Computed values

Formula  Space group  Case  Method  Result
FeSbTe  P21/c  -  PBEsol+DMFT  highest long-lived on-site d-electron moment in the paramagnetic (PM) phase 0.072 Bohr magnetons; maximum instantaneous local moment of a d shell 1.624 Bohr magnetons
tetragonal Cr2FeGaN  P4/mmm, tetragonal  neutral Cr_Fe, calculated in a cell of 30 atoms  PBEsol+DMFT  highest long-lived on-site d-electron moment in the paramagnetic (PM) phase 2.794 Bohr magnetons; maximum instantaneous local moment of a d shell 3.236 Bohr magnetons
hexagonal MnNi3  P63/mmc, hexagonal  Fe_Mn, 1 out of 6  PBEsol+DMFT  highest long-lived on-site d-electron moment in the paramagnetic (PM) phase 3.474 Bohr magnetons; maximum instantaneous local moment of a d shell 3.650 Bohr magnetons
(0001)-oriented hexagonal Co3Ni surface  P63/mmc, hexagonal  thickness t = 7.9 Å  PBEsol+DMFT  highest long-lived on-site d-electron moment in the paramagnetic (PM) phase 1.133 Bohr magnetons; maximum instantaneous local moment of a d shell 1.722 Bohr magnetons; quasiparticle mass enhancement 2.777
(001)-oriented orthorhombic Ti3In surface  Pmmn, orthorhombic  thickness t = 10.5 Å  PBEsol+DMFT  highest long-lived on-site d-electron moment in the paramagnetic (PM) phase 0.390 Bohr magnetons; maximum instantaneous local moment of a d shell 1.760 Bohr magnetons; quasiparticle mass enhancement 1.336
monoclinic FeTaTe3  P21/m, monoclinic  -  PBEsol+DMFT  highest long-lived on-site d-electron moment in the paramagnetic (PM) phase 1.885 Bohr magnetons; maximum instantaneous local moment of a d shell 2.343 Bohr magnetons
Ti4CO  I41md  (110) surface, 7.4 Å film  PBEsol+DMFT  highest long-lived on-site d-electron moment in the paramagnetic (PM) phase 0.427 Bohr magnetons; maximum instantaneous local moment of a d shell 1.643 Bohr magnetons
monoclinic Ti3Pt4Si4  C2/m, monoclinic  neutral Pt_Ti (13-fold site), calculated in a cell of 33 atoms  PBEsol+DMFT  highest long-lived on-site d-electron moment in the paramagnetic (PM) phase 0.474 Bohr magnetons; maximum instantaneous local moment of a d shell 1.704 Bohr magnetons
Ni4Au3  I4/mmm  (001) surface, 12.1 Å film  PBEsol+DMFT  highest long-lived on-site d-electron moment in the paramagnetic (PM) phase 0.447 Bohr magnetons; maximum instantaneous local moment of a d shell 1.031 Bohr magnetons; quasiparticle mass enhancement 2.827
tetragonal Hf2TiGa2  P4/mbm, tetragonal  Si_Ga, 1 out of 12  PBEsol+DMFT  highest long-lived on-site d-electron moment in the paramagnetic (PM) phase 0.611 Bohr magnetons; maximum instantaneous local moment of a d shell 1.693 Bohr magnetons
ScCo4Sb2  P42/mnm  (100) surface, 10.9 Å film  PBEsol+DMFT  highest long-lived on-site d-electron moment in the paramagnetic (PM) phase 1.349 Bohr magnetons; maximum instantaneous local moment of a d shell 1.754 Bohr magnetons; quasiparticle mass enhancement 2.464
trigonal HfCo2P2  P-3m1, trigonal  neutral V_Hf, calculated in a cell of 30 atoms  PBEsol+DMFT  highest long-lived on-site d-electron moment in the paramagnetic (PM) phase 0.133 Bohr magnetons; maximum instantaneous local moment of a d shell 1.391 Bohr magnetons
Ta2Mo3  R-3m  neutral Mo vacancy (next to 4 Mo and 4 Ta), 35-atom cell  PBEsol+DMFT  highest long-lived on-site d-electron moment in the paramagnetic (PM) phase 0.089 Bohr magnetons; maximum instantaneous local moment of a d shell 1.765 Bohr magnetons
tetragonal ZrFe4P2  P42/mnm, tetragonal  As_P, 1 out of 8  PBEsol+DMFT  highest long-lived on-site d-electron moment in the paramagnetic (PM) phase 0.632 Bohr magnetons; maximum instantaneous local moment of a d shell 1.842 Bohr magnetons
monoclinic yttrium niobate  P2/c, monoclinic  neutral Nb_Y, calculated in a cell of 24 atoms  PBEsol+DMFT  highest long-lived on-site d-electron moment in the paramagnetic (PM) phase 0.892 Bohr magnetons; maximum instantaneous local moment of a d shell 1.511 Bohr magnetons
Co7Cu  Fm-3m  -  PBEsol+DMFT  highest long-lived on-site d-electron moment in the paramagnetic (PM) phase 0.914 Bohr magnetons; maximum instantaneous local moment of a d shell 1.644 Bohr magnetons
Ir2Rh  Immm  -  PBEsol+DMFT  highest long-lived on-site d-electron moment in the paramagnetic (PM) phase 0.088 Bohr magnetons; maximum instantaneous local moment of a d shell 1.280 Bohr magnetons; quasiparticle mass enhancement 1.055
(101)-oriented tetragonal TbTi2Ga4 surface  I4/mmm, tetragonal  thickness t = 4.2 Å  PBEsol+DMFT  highest long-lived on-site d-electron moment in the paramagnetic (PM) phase 0.691 Bohr magnetons; maximum instantaneous local moment of a d shell 1.726 Bohr magnetons; quasiparticle mass enhancement 1.618
Heusler Co2MnGa  Fm-3m  As substituting for Mn, 25% As  PBEsol+DMFT  highest long-lived on-site d-electron moment in the paramagnetic (PM) phase 3.412 Bohr magnetons; maximum instantaneous local moment of a d shell 3.593 Bohr magnetons
MnCo2Al  Fm-3m  (110) surface, 8.0 Å film  PBEsol+DMFT  highest long-lived on-site d-electron moment in the paramagnetic (PM) phase 3.493 Bohr magnetons; maximum instantaneous local moment of a d shell 3.664 Bohr magnetons
triclinic Mg2CuAs2O8  P-1, triclinic  neutral V_O (site 1 of 4), calculated in a cell of 26 atoms  PBEsol+DMFT  highest long-lived on-site d-electron moment in the paramagnetic (PM) phase 0.865 Bohr magnetons; maximum instantaneous local moment of a d shell 0.943 Bohr magnetons
Ta3Nb4  I4/mmm  (110) surface, 4.6 Å film  PBEsol+DMFT  highest long-lived on-site d-electron moment in the paramagnetic (PM) phase 0.138 Bohr magnetons; maximum instantaneous local moment of a d shell 1.751 Bohr magnetons; quasiparticle mass enhancement 1.083
cubic Mn2CoAl  F-43m, cubic  Zn_Al, doped with 25% zinc  PBEsol+DMFT  highest long-lived on-site d-electron moment in the paramagnetic (PM) phase 3.193 Bohr magnetons; maximum instantaneous local moment of a d shell 3.439 Bohr magnetons
hexagonal titanium diboride  -  Pb_Ti, doped with 25% lead  PBEsol+DMFT  highest long-lived on-site d-electron moment in the paramagnetic (PM) phase 0.093 Bohr magnetons; maximum instantaneous local moment of a d shell 1.564 Bohr magnetons
hexagonal Ta4VN5  P-6m2, hexagonal  neutral B_i, calculated in a cell of 40 atoms  PBEsol+DMFT  highest long-lived on-site d-electron moment in the paramagnetic (PM) phase 0.309 Bohr magnetons; maximum instantaneous local moment of a d shell 1.740 Bohr magnetons
rock-salt ferrous oxide  -  -  PBEsol+DMFT  highest long-lived on-site d-electron moment in the paramagnetic (PM) phase 3.846 Bohr magnetons; maximum instantaneous local moment of a d shell 3.866 Bohr magnetons
monoclinic Mg2FeCu7In2  Pm, monoclinic  far configuration  PBEsol+DMFT  highest long-lived on-site d-electron moment in the paramagnetic (PM) phase 2.292 Bohr magnetons; maximum instantaneous local moment of a d shell 2.533 Bohr magnetons
tetragonal In2CuMnS4  I-42m, tetragonal  -  PBEsol+DMFT  highest long-lived on-site d-electron moment in the paramagnetic (PM) phase 3.957 Bohr magnetons; maximum instantaneous local moment of a d shell 4.027 Bohr magnetons
rhombohedral YCuF6  R-3, rhombohedral  neutral Y_Cu, calculated in a cell of 32 atoms  PBEsol+DMFT  highest long-lived on-site d-electron moment in the paramagnetic (PM) phase 1.790 Bohr magnetons; maximum instantaneous local moment of a d shell 1.839 Bohr magnetons
tetragonal MnFeRh4Al2  P4/mmm, tetragonal  -  PBEsol+DMFT  highest long-lived on-site d-electron moment in the paramagnetic (PM) phase 3.902 Bohr magnetons; maximum instantaneous local moment of a d shell 4.016 Bohr magnetons
RuRh2Co2  P3m1  -  PBEsol+DMFT  highest long-lived on-site d-electron moment in the paramagnetic (PM) phase 0.944 Bohr magnetons; maximum instantaneous local moment of a d shell 1.708 Bohr magnetons
tetragonal Rh4NiZnIn2  P4/mmm, tetragonal  -  PBEsol+DMFT  highest long-lived on-site d-electron moment in the paramagnetic (PM) phase 0.777 Bohr magnetons; maximum instantaneous local moment of a d shell 1.151 Bohr magnetons